First-principles data

formula, space group, system, theory, remark, result
MoCl5* + SiH3* → MoCl4* + SiH3Cl* on Mo(110), -, -, harmonic transition-state theory on RPBE//rev-vdW-DF2, "only an estimate, as no saddle converged; further bonds break past the saddle", "log10 of the forward rate constant in s⁻¹ (200 °C, per site at unit coverages) 5.4; log10 of the forward rate constant in s⁻¹ (300 °C, per site at unit coverages) 6.7; log10 of the forward rate constant in s⁻¹ (400 °C, per site at unit coverages) 7.5; log10 of the backward rate constant in s⁻¹ (300 °C, per site at unit coverages) 1.3"
"Si(100)-(2×1) with two H per dimer, one on each dimer atom", -, "MoOF4 adsorbed, A = 1.18 nm² per cell", optB88-vdW//r2SCAN+rVV10, not checked against measurements; an electron probably moves on adsorption, molecular adsorption energy (negative if bound) -0.55 eV
previously bare (111) facet of bixbyite-phase In2O3 on which O atoms at an areal density of 3.4 nm⁻² have each been replaced with 2 Br, -, surface area of 1.78 nm² per cell, r2SCAN+rVV10, "a rebuilt layer, which a real surface needn't reach; from a provisional projection", mean Br-In ICOHP (added Br bonded to 3 In) -2.43 eV; mean Br-In bond order ICOBI (added Br bonded to 3 In) 0.36
wurtzite InN, "P6_3mc, hexagonal", "Ge-on-In substitution (GeIn), 1E20 defects/cc, defect charge +1, free-carrier scattering off", PBEsol (partly with r2SCAN force constants) + T-matrix and Boltzmann transport, the same calculation in r2SCAN missed its lab check on dopants that give free carriers; the defect's scattering is probably a little low; the host's gap nearly or wholly closes in this functional, mean phonon-defect scattering rate from the force-constant change alone (0.5 THz) 0.0090 ns⁻¹; mean phonon-defect scattering rate from the force-constant change alone (1 THz) 0.14 ns⁻¹; mean phonon-defect scattering rate from the force-constant change alone (1.5 THz) 0.75 ns⁻¹; mean phonon-defect scattering rate from the force-constant change alone (2 THz) 2.8 ns⁻¹; mean phonon-defect scattering rate from the force-constant change alone (3 THz) 24 ns⁻¹; mean phonon-defect scattering rate from the force-constant change alone (4 THz) 32 ns⁻¹
YF3 in its bulk form, Pnma, etch reaction YF3(s) + 3 CH3OH(g) → Y(OCH3)3(g) + 3 HF(g), ωB97M-V//r2SCAN+rVV10, only r2SCAN+rVV10 has a lab check's verdict, overall reaction energy per atom removed 6.55 eV
GaN, P63mc, "H on N's site at the threading edge (a-type) dislocation, Burgers vector 1/3⟨11-20⟩, line along [0001], glide plane (1-100), core structure: 5/7 ring, one defect per 10.4 Å of line", r2SCAN, not checked against measurements, "transition level above the bulk valence band (+2/0, in the bulk) 1.68 eV"
the reaction PhEt* + O* → cyclo[C(CH2CH2)CHCHCHCHCH]* + OH* on Ru(10-15), -, PhEt: ethylbenzene, r2SCAN+rVV10//rev-vdW-DF2, the same calculation in rev-vdW-DF2 missed its lab check, activation barrier from the separately adsorbed reactants 1.59 eV
amorphous-phase Ta2O5, -, "one He atom, at the transition state in the bottleneck of one simulation cell, within a ring of 7 Ta and 7 O, centered 1.73 Å from the nearest atom of the unperturbed glass, shortest contact He···O 2.09 Å", r2SCAN+rVV10, a learned potential made the glass, Bader charge of He -0.03 e; largest displacement of an atom of the glass 0.37 Å; strain energy of the glass 0.26 eV
cubic BAs, "F-43m, cubic", Cr interstitial (Cr(i)), r2SCAN with HSE06 band edges, a lower state may be missing, zero phonon line (electron capture at charge +1) 1.17 eV; relaxation energy (electron capture at charge +1) 0.08 eV; mean phonon energy (electron capture at charge +1) 49 meV; lower bound on the Huang Rhys factor (electron capture at charge +1) 1.7; classical barrier to nonradiative capture (electron capture at charge +1) 3.51 eV; emission width at 300 K (electron capture at charge +1) 0.18 eV
dissociation of adsorbed CH3C(CH)OH into CH3C(CH)O* and H* on Si-terminated NiSi2(111), -, -, rev-vdW-DF2, not checked against measurements, reaction energy (each species adsorbed separately) -0.67 eV
reaction [Ni(H2O)6]²⁺ + C2H3N4⁻ ⇌ [Ni(C2H4N4)(OH)(H2O)4]⁺ + H2O in aqueous solution, -, "ligand, in any protonation state: 3-amino-1,2,4-triazole", ωB97M-V/SMD//B3LYP-D4 with 12 explicit outer waters, this method missed its lab check; the method's mean absolute error on like measurements is 1.8 log units, log10 of the binding constant at 25 °C 7.9; standard Gibbs energy of reaction at 25 °C -45.1 kJ/mol
cubic BN, -, "Ge-on-B substitution (GeB), +1 charge state, excluding phonon scattering by free carriers", r2SCAN + T-matrix and Boltzmann transport, this method missed its lab check on dopants that give free carriers; the defect's scattering is probably a little low, threshold defect concentration (lowering the lattice thermal conductivity at 300 K by 10%) 3.1e+18 cm⁻³; threshold defect concentration (lowering the lattice thermal conductivity at 300 K by 50%) 6.6e+19 cm⁻³